First-principles data

According to BEEF-vdW on rescaled rev-vdW-DF2 geometries, a single Zr-for-Si substitution in the top atomic plane of the Mo/Si-terminated tetragonal MoSi2(110) slab (remark: the same calculation in rev-vdW-DF2 missed its lab check on pure metals) has a substitution energy of Zr for Si relative to bulk Zr and bulk Si of -0.09 eV and an energy change on moving the impurity to this site from an equivalent site 4.5 Å below the surface of -2.02 eV. According to HSE06-D3(BJ)//r²SCAN+rVV10, the reaction O-Nb(OEt)4* + H2O → O-Nb(OH)(OEt)3* + EtOH (co-reactant's ligand exchange; following O-H* + Nb(OEt)5 → O-Nb(OEt)4* + EtOH; the grafted Nb is bonded to one O and one OH of the surface) on low-cristobalite SiO2(101) carrying 4.9 single (Q³) SiOH groups per 100 Å² (periodic cell with a 1.63 nm² cross section) (remark: not checked against measurements) has a binding energy of the reactant to the surface (negative if bound) of -0.81 eV, a reaction energy with reactants and products at infinite separation of 0.49 eV, a ΔE from infinitely separated reactants to infinitely separated products for the best of the sites tested of 0.08 eV, a pre-desorption reaction energy E_rxn (vs. separated reactants) of -0.77 eV and a gaseous product desorption energy of 1.26 eV. At the r²SCAN+rVV10 level, Pca2₁ Hf0.5Zr0.5O2 with 12.5% Ti on the cation sites (film orientation (001), biaxial strain -2%, one Hf14Zr14Ti4O64 SQS, switching path: uniform, polar ↔ spacer layer swap) (remark: this method missed its lab check; real films switch at far lower fields) shows an intrinsic Ec from the steepest slope of the path (forward) of 15.9 MV/cm and an intrinsic coercive field from the maximum slope of the switching path, backward of 15.3 MV/cm. According to DD-PBE0 on HSE06 geometries, a Cr-for-La substitution in A-type La2O3 (charge -2, spin 5/2, about C1 symmetry, nucleus: Cr with 2 O at 2.03 Å, part of the defect and with the most spin) (remark: not checked against measurements; this charge is never the stable one; the ground state is unsure) has a ⁵³Cr quadrupole coupling constant of 30.8 MHz. At the r2SCAN level, a defect pair of an Al-for-Zr substitution and the H interstitial in ordered Hf0.5Zr0.5O2 (Pc) (μ_tot(q = +1) = 1 μB, μ_tot(q = 0) = 0 μB) (remark: the same atoms are lower as another defect; one charge would lose its carrier to a band; from an extrapolated curve; such values missed their lab check) shows a Franck–Condon relaxation energy in charge state +1 after a vertical transition from charge state 0 of 1.04 eV and a Huang-Rhys parameter for charge state +1, from the relaxed geometry of charge state 0 of 38. According to PBEsol, the band of the Si-N stretch of NH bonded to Hf and Si (one mode per cell) at the reacting site after the step N-H* + Hf(NMe2)4 → N-Hf(NMe2)3* + HNMe2 on β-Si3N4(10-10) covered with NH2 (4.5 nm⁻²) and NH (4.5 nm⁻²) (lateral cell size 1.3 nm²) (remark: the product may have lower forms) has a mean bond distance of the stretching bonds of 1.701 Å. At the r²SCAN+rVV10 level, a Ti atom (in C9H21O3Ti; bonded to 3 O, and to 3 O of the surface) of the adsorbed product of the step O-H* + Ti(OiPr)4 → O-Ti(OiPr)3* + iPrOH on (010) β-Ga2O3 hydroxylated to 5.8 bridging and 5.8 terminal OH/nm² (θ = 0.73 nm⁻²) (remark: the product may have lower forms) shows a length of the shortest titanium–oxygen bond of 1.80 Å, a length of the longest titanium–oxygen bond of 1.95 Å, a minimum adsorbate–substrate bond length d(Ti–O) of 1.93 Å, a longest Ti–O bond length to the surface of 2.24 Å and a vertical position with respect to the top non-H surface atom prior to adsorption of 0.1 Å. According to ωB97X-D3(BJ), the encounter complex of Ga(CH3)3 and HN(CH3)2 in the gas-phase protolysis yielding Ga(N(CH3)2)(CH3)2 and CH4 (calculated as a singlet) has a d(Ga–C) for the bond broken by the reaction of 2.00 Å, a MBO(Ga–C) for the bond broken during the reaction of 1.01, a d(H–N) for the bond broken by the reaction of 1.02 Å, a MBO(H–N) for the bond broken during the reaction of 0.95, a d(Ga–N) for the bond formed by the reaction of 2.16 Å and a MBO(Ga–N) for the bond formed during the reaction of 0.36. At the transition-state theory with Eckart tunneling on r²SCAN-D4//ωB97X-D3(BJ) level, the protonolysis reaction TaBr5(g) + CH3CH2OH(g) → Ta(CH3CH2O)Br4(g) + HBr(g) (remark: the same calculation in ωB97M-V missed its lab check on rates; overstated, as the saddle lies below the reactants) shows a log₁₀[k∞(100 °C)/(cm³ molec⁻¹ s⁻¹)] of -12.1, a log₁₀[k∞(200 °C)/(cm³ molec⁻¹ s⁻¹)] of -12.7, a log₁₀[k∞(300 °C)/(cm³ molec⁻¹ s⁻¹)] of -13.0 and a log₁₀[k∞(400 °C)/(cm³ molec⁻¹ s⁻¹)] of -13.2. According to r²SCAN with semicore states, an O atom (bonded to 4 In at 2.10 to 2.62 Å) in amorphous indium gallium zinc oxide with an atomic ratio of In:Ga:Zn = 4:1:1 (pristine, quenched model 6) (remark: such values missed their lab check; a learned potential made the glass) has a ¹⁷O QCC (C_Q) of 1.84 MHz. At the PBEsol on r²SCAN geometries level, one impact of a neutral 15 eV Ar atom on restructured form of amorphous Al2O3 with F (0° incidence, aimed 0.1 Å from the midpoint of the widest opening between the uppermost atoms, line of flight 0.39 Å from an Al atom lying 1.4 Å beneath the top and 1.55 Å from an O atom lying 0.9 Å beneath the top, T_slab = 0 K, at the force maximum on the projectile) (remark: not checked against measurements; one trajectory, not a mean; a learned potential made the glass) shows a potential energy V (zero for the slab at rest with the projectile far away) of 8.79 eV. At the LAK on r²SCAN geometries level, an In atom (bonded to 5 O; 3.73 Å from the defect) at an O vacancy (charge 0; the missing O was bonded to 1 In and 2 Ga; nearest metals In at 1.3 Å, Ga at 1.6 Å, In at 3.5 Å, Ga at 3.5 Å and Ga at 3.5 Å) in amorphous InGaO_x (In/Ga = 1/1) (remark: such values missed their lab check, which had only other elements; a learned potential made the glass; includes a lasting rearrangement of the glass; the sign means little, as η is near 1) shows a ¹¹⁵In C_Q of -94 MHz. At the PBE0-D3(BJ)//ωB97X-D3(BJ) level, the gas-phase dissociative ionization e⁻ + YCp2H → YCpH + Cp⁺ + 2 e⁻ (remark: not checked against measurements) shows a thermochemical threshold at 0 K of 12.75 eV. At the HSE06 ΔSCF on r²SCAN+rVV10 geometries level, a surface Hf atom (bonded to 6 O; 0.9 Å below the adsorbate-free surface's top heavy atom) beside reacted BF3 (split into BF2 (on Hf and O) and F (on Hf)) on clean monoclinic HfO2(001) slab (θ = 0.95 nm⁻²) (remark: its lab check passed, but had no case like this; the surface is metastable, as it has a lower form; its calibration, in a metal, may not carry over; other products may be lower; less sure for a transition metal in a compound) shows a Hf 4f7/2 core-level binding energy (CLBE, from the surface's pre-adsorption vacuum level, aligned to one measured peak) of 22.26 eV. At the PBEsol on HSE06 geometries level, N on O's site next to a vacancy of In in bixbyite In2O3 (Ia-3) (charge 0, spin 1, on the In site with 6 O at a mean 2.19 Å, about C1 symmetry, nucleus: N with 1 O at 1.24 Å and 2 In at 2.50 to 2.54 Å, part of the defect and with the most spin) shows an isotropic part of the nitrogen-14 hyperfine tensor of 14.8 MHz, a dipolar hyperfine coupling T of ¹⁴N (A∥ = A_iso + 2T) of -14.6 MHz, an e²Qq/h (¹⁴N) of 1.74 MHz and an atomic spin population (Voronoi partitioning) of 1.109 electrons. At the DD-r²SCAN level, a defect pair of the Si vacancy and the O interstitial in zinc-blende Si0.5Ge0.5 (ordered-alloy cell, N↑ − N↓ equivalent to 1 μB with defect charge -1 and 0 μB with defect charge -2) (remark: the same atoms are lower as another defect; such barriers missed their lab check, and real ones can be far lower) shows an electron capture barrier Eb (classical, CCD, initial charge state q = -1) of 0.01 eV, an electron capture barrier from Marcus theory (initial charge state -1) of 0.01 eV and a Marcus barrier for hole capture in charge state -2 of 0.93 eV. At the r2SCAN level, an extra Zn atom in amorphous Ta75Si25 (relaxed from the largest voids, mean over sites) (remark: not checked against measurements; a learned potential made the glass) shows a solution energy referenced to bulk Zn of 1.21 eV. According to r²SCAN-D4//ωB97X-D3(BJ), the gas-phase abstraction Al(CH3CH(CH3)O)(CH3)2 + F → Al(CH3CH(CH2)O)(CH3)2 + HF has an enthalpy of reaction at 298 K of -146.8 kJ/mol. According to rev-vdW-DF2, Al(N(CH3)2)2I adsorbed on Al-terminated D023-ZrAl3(110) (remark: some starts fell apart, so it may be short-lived) has a minimum Al-Al bond length between adsorbate and surface of 2.81 Å, a d_min(Al–Zr), adsorbate Al to surface Zr of 2.94 Å, a d_min(N–Al), adsorbate N to surface Al of 2.02 Å, a max. Al-N bond length (adsorbate) of 2.03 Å, a max. C-N bond length (adsorbate) of 1.49 Å and a d(Al–I) in the adsorbate of 2.64 Å. At the RPBE//rev-vdW-DF2 level, SiH3Cl* → SiH2Cl* + H* on NiSi(111) (Ni/Si-terminated) with 1.3 nm⁻² of preadsorbed N,N'-diisopropylacetamidinate (1.54 nm² cell, iPr-amd: N,N'-diisopropylacetamidinate) (remark: not checked against measurements; an adsorbed state may be short-lived) shows a ΔEr (each adsorbed species calculated separately) of -0.69 eV. According to r²SCAN molecular dynamics, the recoil ejection of Br from the surface of clean Al(110) surface after addition of 8.9 Br/nm² (kick along the outward normal to the Br atom, which has 1 Br-Al bond to the surface and is outermost, 0.90 nm² cell at 0 K, one trajectory after a recoil of 2.707 eV, the departing fragment being the kicked atoms with any ligands that hung on them, less any that have broken away) has a backward pull on the departing fragment at 22.74 fs of 1.60 eV/Å, a backward pull on the departing fragment at 46.12 fs of 1.92 eV/Å, a backward pull on the departing fragment at 81.18 fs of 0.94 eV/Å and a backward pull on the departing fragment at 357.78 fs of 0.61 eV/Å. At the r²SCAN on HSE06 geometries level, B on Mg's site next to a vacancy of Mg in MgO (Fm-3m) (charge 0, spin 1/2, about Cs symmetry, nucleus: O with 6 Mg at 2.08 to 2.14 Å, 2.93 Å from the atom with the most spin, mean of 2 alike) (remark: HSE06, which gave the structure, may spread the hole too far; in a test radical the isotropic part was over 25% off the all-electron value) shows an isotropic part of the ¹⁷O hyperfine tensor of -3.34 MHz and an anisotropic part b of the ¹⁷O hyperfine interaction (A∥ = a_iso + 2b) of -5.50 MHz. At the PBEsol on HSE06 geometries level, a defect pair of an Al-for-Si substitution and a F-for-O substitution in zircon-type HfSiO4 (charge -1, spin 1/2, about Cs symmetry, nucleus: Si with 4 O at 1.60 to 1.63 Å, 3.6 Å from the atom with the most spin) (remark: this charge is never the stable one) shows an atomic spin population (Voronoi partitioning) of 0.011 electrons. According to BEEF-vdW on rev-vdW-DF2 geometries, an ordered monolayer of the amine C12H27N (R-NH2 → RNH2*, R = dodecyl) on bare Ti(0001) surface (areal density 5.39 nm⁻², 2-molecule supercell) (remark: not checked against measurements; r2SCAN+rVV10's magnetism here may be an artefact) has a work function of the bare surface of 4.53 eV. According to PBE0-D3(BJ)/SMD//B3LYP-D4, H3PO4-mediated Ga–O bond scission in the Ga2O3 model cluster Ga(OH)2(H2O)-OGa(OH)2(H2O) in water (3 additional explicit H₂O, etchant at 1 mol L⁻¹, path starting with binding of the new group at the metal center) (remark: this method missed its lab check; the metal has fewer neighbors than in many solids, so may react far more easily than its film; the metal may hold too few waters; ωB97M-V's barriers on metals are below measured ones; forms with a further bridge, which can be much lower, were left out) has a log10 k (Eyring, per bond, k in s⁻¹, 25 °C, 1 M etchant) of 8.3. At the HSE06 on r²SCAN geometries level, an O atom (bonded to 3 In; 3.03 Å from the defect) at an O vacancy holding one H (charge +1; as H on metal; the missing O was bonded to 2 Ga and 1 Zn; nearest metals Ga at 1.7 Å, Zn at 2.1 Å, Ga at 2.8 Å, Zn at 2.9 Å and In at 3.4 Å) in amorphous indium gallium zinc oxide with an atomic ratio of In:Ga:Zn = 2:1:2 (remark: such values missed their lab check; a learned potential made the glass; includes a lasting rearrangement of the glass) shows a ¹⁷O QCC (C_Q) of 4.46 MHz. According to rev-vdW-DF2, the reaction HCOOH* → CHOH* + O* on Ru(10-15) precovered with 1.2 dmpd per nm² (1.69 nm² cell, dmpd: 2,4-dimethylpentadienyl) (remark: this method missed its lab check on clean surfaces' barriers; the clean surface was searched harder than the layer; the clean surface's cell may differ in width) has a transition-state destabilisation relative to the clean surface, both energies referenced to the gas (positive = less stable) of 0.14 eV. At the DD-r²SCAN level, Bi on Zn's site in ZnTe (F-43m) (in its lowest form at each charge) (remark: not checked against measurements) shows a relaxation volume in charge state +1 with the Fermi level at the valence band maximum of 32.1 Å3, a relaxation volume in charge state +1 with the Fermi level at the conduction band minimum of 49.0 Å3, a dΔE_f/dε for (001) in-plane biaxial strain (positive in tension), q = +1, εF = 0 at the VBM of -93 meV/% and a strain derivative of the defect formation energy under uniaxial tension along [110], charge state +1, Fermi level at the VBM of -46 meV/%. At the r2SCAN level, H interstitial close to the Ge(110)/GeO2 interface (1.3 Å into the amorphous GeO2 from interface 2, bonded to 1 O at charge +1, bonded to 1 O at charge -1, Fermi level at the VBM of Ge, against H2 molecules) (remark: one site in one model; not checked against measurements) shows a formation energy (q = +1) of 0.09 eV. At the r2SCAN level, a Ga atom (bonded to 4 O; 3.03 Å from the defect) at interstitial H (charge +1; as a hydroxyl; nearest metals Ga at 2.4 Å, Zn at 2.5 Å, Ga at 2.6 Å, Ga at 3.0 Å and Ga at 3.1 Å) in amorphous Ga-Zn oxide (Ga:Zn = 2:1) (remark: such values missed their lab check; a learned potential made the glass; the sign means little, as η is near 1) shows a gallium-71 quadrupolar coupling C_Q of 12.5 MHz and an EFG asymmetry parameter η of 0.95. At the transition-state theory on r²SCAN+rVV10 level, the ligand transfer F* + SiHCl3 → Cl* + SiHFCl2, which hands Cl to a top Li atom (originally bonded to 5 F) on (100) LiF (lateral cell area of 1.18 nm²) (remark: this method missed its lab check on barriers; the saddle may be that of another motion) shows a log10 of the gas-surface reaction rate per open site in s⁻¹ at 1 Torr and 150 °C, gas phase as the initial state of -5.2, a log10 of the gas-surface reaction rate per open site in s⁻¹ at 1 Torr and 250 °C, gas phase as the initial state of -4.0, a log10 of the gas-surface reaction rate per open site in s⁻¹ at 1 Torr and 350 °C, gas phase as the initial state of -3.2, a log10 of the unimolecular rate constant in s⁻¹ at 150 °C, adsorbed state to transition state of 2.1, a log10 of the unimolecular rate constant in s⁻¹ at 250 °C, adsorbed state to transition state of 4.0 and a log10 of the unimolecular rate constant in s⁻¹ at 350 °C, adsorbed state to transition state of 5.2. At the r2SCAN level, the recoil ejection of In from the surface of In0.5Ga0.5As(110) surface without adsorbates (In atom 0.71 Å below the topmost atom, with 3 In-As bonds to the surface, recoil along the outward surface normal, 1.46 nm² cell, 0 K) (remark: not checked against measurements) shows a single-point removal energy of neutral In with no geometry optimization of 5.33 eV.